Relaxed structures from a DFT study of Si on Hf's site next to interstitial Cu in HfO2 (P21/c)

They can include metastable forms, forms that only their symmetry keeps from distorting, and reference structures, such as a clean host or a free molecule. Many lattices were held, and may come from another functional. Learned potentials proposed many of the starting structures, and made any amorphous part.

A supercell with the defect (1 Cu, 47 Hf, 96 O and 1 Si atoms, net moment 1 μB), relaxed in HSE06:
145
Lattice="-4.2489 10.3633 -5.2169 4.2489 10.3633 5.2169 11.0918 -5.1816 -5.2374" pbc="T T T"
Hf 7.731 5.409 -8.939
O 6.156 6.524 -7.961
O 6.652 3.838 -7.744
O 6.652 9.031 -7.728
O 8.475 0.867 -7.055
O 3.366 6.045 -7.02
O 8.413 6 -7.015
O 8.471 11.232 -7.039
Hf 5.088 4.972 -6.768
Hf 5.077 10.152 -6.759
Hf 7.298 2.368 -6.325
Hf 2.164 7.583 -6.307
Hf 7.306 7.556 -6.323
O 9.012 -1.721 -6.036
O 3.922 3.453 -6.046
O 8.991 3.463 -6.024
O 3.907 8.644 -6.029
O 9.021 8.633 -6.037
O -1.292 8.662 -6.04
O 10.851 -3.922 -5.351
O 5.74 1.256 -5.368
O 10.845 1.256 -5.359
O 0.622 6.383 -5.329
O 10.839 6.421 -5.278
O 5.723 6.452 -5.339
O 0.984 8.979 -5.261
O 5.746 11.629 -5.345
O 10.833 11.603 -5.348
O 6.214 3.934 -5.125
O 6.215 9.11 -5.113
O 8.045 1.715 -4.443
O 2.914 6.946 -4.402
O 8.031 6.903 -4.422
O -2.198 12.116 -4.409
O 3.014 12.077 -4.435
O 8.038 12.093 -4.422
Hf 9.765 -2.367 -4.155
Hf 4.658 2.801 -4.158
Hf -0.474 7.915 -4.156
Hf 4.667 7.959 -4.172
Hf 9.765 13.172 -4.153
Hf 9.756 2.801 -4.148
Hf 9.75 7.975 -4.142
Hf -0.466 13.21 -4.137
Hf 4.728 13.225 -4.146
Cu 0.406 10.468 -3.935
Hf 6.877 0.209 -3.725
Hf 11.976 0.219 -3.715
Hf 1.76 5.38 -3.706
Hf 6.873 5.387 -3.706
Hf 11.974 5.39 -3.694
Hf 6.875 10.585 -3.708
Hf 11.969 10.567 -3.709
Hf 6.886 15.786 -3.684
O -1.583 9.579 -3.48
Si 2.497 10.83 -3.505
O 8.6 -0.866 -3.422
O 3.487 4.31 -3.427
O 8.585 4.306 -3.416
O 8.587 9.498 -3.434
O 3.624 9.635 -3.445
O 3.484 14.667 -3.419
O 8.595 14.684 -3.428
O 5.331 1.324 -2.791
O 0.184 6.424 -2.752
O 10.419 1.334 -2.742
O 5.313 6.51 -2.741
O 10.407 6.516 -2.712
O 5.331 11.72 -2.722
O 10.413 11.691 -2.747
O 5.304 16.891 -2.722
O 5.802 -1.331 -2.56
O 0.666 3.828 -2.51
O 5.781 3.835 -2.508
O 10.886 3.843 -2.494
O 5.797 9.013 -2.481
O 10.89 9.021 -2.526
O -0.025 11.867 -2.541
O 5.798 14.226 -2.506
O 0.696 14.265 -2.503
O 0.474 8.862 -2.402
O 2.623 11.335 -1.914
O 2.477 0.875 -1.827
O 7.613 0.877 -1.825
O 7.611 6.036 -1.82
O 2.51 6.072 -1.834
O 12.729 6.061 -1.829
O 7.606 11.217 -1.81
O 2.502 16.424 -1.817
Hf 4.207 -0.235 -1.575
Hf -0.897 4.956 -1.537
Hf 4.21 4.971 -1.535
Hf 9.329 4.96 -1.531
Hf -0.917 10.143 -1.473
Hf 9.33 10.145 -1.548
Hf -0.904 15.331 -1.53
Hf 4.206 15.319 -1.534
Hf 4.332 10.12 -1.449
Hf 1.325 2.382 -1.083
Hf 6.411 2.368 -1.124
Hf 11.56 2.373 -1.104
Hf 1.31 7.54 -1.091
Hf 6.458 7.53 -1.088
Hf 11.547 7.558 -1.097
Hf 6.456 12.748 -1.089
Hf 1.271 12.766 -1.071
Hf 1.307 17.923 -1.095
O 2.99 3.535 -0.79
O 8.157 3.467 -0.792
O 13.269 3.46 -0.821
O 8.166 8.629 -0.824
O 3.037 8.687 -0.826
O 3.02 13.84 -0.796
O 4.731 1.411 -0.32
O 4.87 6.448 -0.125
O 9.985 6.437 -0.113
O 4.893 11.605 -0.107
O 0.224 3.935 0.11
O 5.363 3.942 0.103
O 10.489 3.944 0.104
O 5.367 9.095 0.122
O 10.468 9.11 0.074
O 0.234 14.266 0.104
O 5.35 14.255 0.101
O 0.224 19.474 0.113
O 0.223 9.105 0.155
O 2.089 12.025 0.739
O 2.065 6.904 0.804
O 7.193 6.896 0.788
O 12.292 6.916 0.79
O 7.188 12.085 0.79
O 2.04 17.255 0.8
Hf 3.773 7.986 1.082
Hf 8.912 7.985 1.061
Hf 3.771 13.164 1.072
Hf 6.01 5.402 1.522
Hf 6.006 10.589 1.538
O 2.608 4.334 1.81
O 2.598 9.48 1.813
O 7.718 9.487 1.782
O 2.58 14.635 1.812
O 4.432 6.527 2.485
O 4.419 11.694 2.487
O 4.901 9.032 2.709
Hf 3.352 10.15 3.688
